Calculated properties

## substitutional Sn on Si sites at the (112)[1-10] symmetric tilt grain boundary of C11b-WSi2, solute at the most compressed Si site of the GB, 1 atom per 0.82 nm²
r2SCAN meta-GGA results
remark: not checked against measurements
segregation energy E_seg (zero: solute substituting in bulk WSi2, negative: bound): 0.37 eV